Computed values

ZrBe2 intermetallic in P6/mmm by DFT (r2SCAN) => 400–700 nm absorption cross section per volume of a sphere in water in the small-particle limit 25 μm²/μm³, 700–1350 nm absorption cross section per volume of a sphere in water in the small-particle limit 5.7 μm²/μm³
Zr2CuSi4 in Cmcm by DFT (r2SCAN) => 400–700 nm absorption cross section per volume of a sphere in water in the small-particle limit 11 μm²/μm³, 700–1350 nm absorption cross section per volume of a sphere in water in the small-particle limit 4.4 μm²/μm³
La2Rh3AgSn4 intermetallic in P-4m2 by DFT (r2SCAN) => 400–700 nm absorption cross section per volume of a sphere in water in the small-particle limit 24 μm²/μm³, 700–1350 nm absorption cross section per volume of a sphere in water in the small-particle limit 7.9 μm²/μm³
Sr2InSn intermetallic in P21/m by DFT (r2SCAN) => 400–700 nm absorption cross section per volume of a sphere in water in the small-particle limit 15 μm²/μm³, 700–1350 nm absorption cross section per volume of a sphere in water in the small-particle limit 5.5 μm²/μm³
KIrCl6 (potassium iridium chloride) in F-43m by r2SCAN+rVV10 => 400–700 nm absorption cross section per volume of a sphere in water in the small-particle limit 2.6 μm²/μm³, 700–1350 nm absorption cross section per volume of a sphere in water in the small-particle limit 11 μm²/μm³
Mg2HfZr intermetallic in P21/m by DFT (r2SCAN) => 400–700 nm absorption cross section per volume of a sphere in water in the small-particle limit 14 μm²/μm³, 700–1350 nm absorption cross section per volume of a sphere in water in the small-particle limit 4.7 μm²/μm³
Pd2AuZn5 intermetallic in I4/mmm by DFT (r2SCAN) => 400–700 nm absorption cross section per volume of a sphere in water in the small-particle limit 25 μm²/μm³, 700–1350 nm absorption cross section per volume of a sphere in water in the small-particle limit 1.5 μm²/μm³
Mg3Pd2Sn2 intermetallic in C2/m by DFT (r2SCAN) => 400–700 nm absorption cross section per volume of a sphere in water in the small-particle limit 15 μm²/μm³, 700–1350 nm absorption cross section per volume of a sphere in water in the small-particle limit 5.3 μm²/μm³
BaAlV2O8 (barium aluminum vanadium oxide) in P-3m1 by DFT (r2SCAN) => 400–700 nm absorption cross section per volume of a sphere in water in the small-particle limit 1.2 μm²/μm³, 700–1350 nm absorption cross section per volume of a sphere in water in the small-particle limit 2.2 μm²/μm³
ZrPt5Zn4 intermetallic in P4/mmm by DFT (r2SCAN) => 400–700 nm absorption cross section per volume of a sphere in water in the small-particle limit 20 μm²/μm³, 700–1350 nm absorption cross section per volume of a sphere in water in the small-particle limit 4.9 μm²/μm³
Mg4Pd5Au4 intermetallic in I4/m by DFT (r2SCAN) => 400–700 nm absorption cross section per volume of a sphere in water in the small-particle limit 22 μm²/μm³, 700–1350 nm absorption cross section per volume of a sphere in water in the small-particle limit 4.7 μm²/μm³
LaZrTi intermetallic in P4/nmm by DFT (r2SCAN) => 400–700 nm absorption cross section per volume of a sphere in water in the small-particle limit 13 μm²/μm³, 700–1350 nm absorption cross section per volume of a sphere in water in the small-particle limit 3.4 μm²/μm³
cerium nickel borocarbide in I4/mmm by DFT (r2SCAN) => 400–700 nm absorption cross section per volume of a sphere in water in the small-particle limit 18 μm²/μm³, 700–1350 nm absorption cross section per volume of a sphere in water in the small-particle limit 6.6 μm²/μm³
SrLa5 intermetallic in P4/mmm by DFT (r2SCAN) => 400–700 nm absorption cross section per volume of a sphere in water in the small-particle limit 18 μm²/μm³, 700–1350 nm absorption cross section per volume of a sphere in water in the small-particle limit 3.9 μm²/μm³
YAu2Al intermetallic in P63/mmc by DFT (r2SCAN) => 400–700 nm absorption cross section per volume of a sphere in water in the small-particle limit 21 μm²/μm³, 700–1350 nm absorption cross section per volume of a sphere in water in the small-particle limit 6.7 μm²/μm³
Sr3Mg2Au4Ga2 intermetallic in P-3m1 by DFT (r2SCAN) => 400–700 nm absorption cross section per volume of a sphere in water in the small-particle limit 32 μm²/μm³, 700–1350 nm absorption cross section per volume of a sphere in water in the small-particle limit 5.9 μm²/μm³
HfTi4Os intermetallic in C2/m by DFT (r2SCAN) => 400–700 nm absorption cross section per volume of a sphere in water in the small-particle limit 10 μm²/μm³, 700–1350 nm absorption cross section per volume of a sphere in water in the small-particle limit 4.9 μm²/μm³
PdAg2 in I4/mmm by DFT (r2SCAN) => 400–700 nm absorption cross section per volume of a sphere in water in the small-particle limit 25 μm²/μm³, 700–1350 nm absorption cross section per volume of a sphere in water in the small-particle limit 5.9 μm²/μm³
Al2PtRhCo2Mn2 in P-4m2 by DFT (r2SCAN) => 400–700 nm absorption cross section per volume of a sphere in water in the small-particle limit 11 μm²/μm³, 700–1350 nm absorption cross section per volume of a sphere in water in the small-particle limit 7.0 μm²/μm³
USbTe in P4/nmm by r2SCAN+rVV10 => 400–700 nm absorption cross section per volume of a sphere in water in the small-particle limit 13 μm²/μm³, 700–1350 nm absorption cross section per volume of a sphere in water in the small-particle limit 7.7 μm²/μm³
Rh3Bi in Pm-3m by DFT (r2SCAN) => 400–700 nm absorption cross section per volume of a sphere in water in the small-particle limit 7.3 μm²/μm³, 700–1350 nm absorption cross section per volume of a sphere in water in the small-particle limit 2.2 μm²/μm³
Mn2FeAuN (manganese iron gold nitride) in P4/mmm by DFT (r2SCAN) => 400–700 nm absorption cross section per volume of a sphere in water in the small-particle limit 14 μm²/μm³, 700–1350 nm absorption cross section per volume of a sphere in water in the small-particle limit 5.8 μm²/μm³
Zr3BN in Cmcm by DFT (r2SCAN) => 400–700 nm absorption cross section per volume of a sphere in water in the small-particle limit 16 μm²/μm³, 700–1350 nm absorption cross section per volume of a sphere in water in the small-particle limit 6.6 μm²/μm³
MgRh2Ga intermetallic in P4/mmm by DFT (r2SCAN) => 400–700 nm absorption cross section per volume of a sphere in water in the small-particle limit 19 μm²/μm³, 700–1350 nm absorption cross section per volume of a sphere in water in the small-particle limit 7.2 μm²/μm³
Hf5Ru4Au intermetallic in P4/mmm by DFT (r2SCAN) => 400–700 nm absorption cross section per volume of a sphere in water in the small-particle limit 13 μm²/μm³, 700–1350 nm absorption cross section per volume of a sphere in water in the small-particle limit 5.3 μm²/μm³
Ca2Ir3Ga in R-3m by DFT (r2SCAN) => 400–700 nm absorption cross section per volume of a sphere in water in the small-particle limit 17 μm²/μm³, 700–1350 nm absorption cross section per volume of a sphere in water in the small-particle limit 4.6 μm²/μm³
platinum monoboride in I4/mmm by DFT (r2SCAN) => 400–700 nm absorption cross section per volume of a sphere in water in the small-particle limit 8.2 μm²/μm³, 700–1350 nm absorption cross section per volume of a sphere in water in the small-particle limit 3.6 μm²/μm³
G-phase Ni16Ti6Ge7 by DFT (r2SCAN) => 400–700 nm absorption cross section per volume of a sphere in water in the small-particle limit 13 μm²/μm³, 700–1350 nm absorption cross section per volume of a sphere in water in the small-particle limit 4.8 μm²/μm³
Mg2IrPt intermetallic in P4/mmm by DFT (r2SCAN) => 400–700 nm absorption cross section per volume of a sphere in water in the small-particle limit 22 μm²/μm³, 700–1350 nm absorption cross section per volume of a sphere in water in the small-particle limit 4.0 μm²/μm³
HfZrAu6 intermetallic in Pmm2 by DFT (r2SCAN) => 400–700 nm absorption cross section per volume of a sphere in water in the small-particle limit 17 μm²/μm³, 700–1350 nm absorption cross section per volume of a sphere in water in the small-particle limit 5.3 μm²/μm³
YCo3Ga2 in P6/mmm by DFT (r2SCAN) => 400–700 nm absorption cross section per volume of a sphere in water in the small-particle limit 16 μm²/μm³, 700–1350 nm absorption cross section per volume of a sphere in water in the small-particle limit 4.9 μm²/μm³
La6IrAg5 intermetallic in Cmmm by DFT (r2SCAN) => 400–700 nm absorption cross section per volume of a sphere in water in the small-particle limit 23 μm²/μm³, 700–1350 nm absorption cross section per volume of a sphere in water in the small-particle limit 8.4 μm²/μm³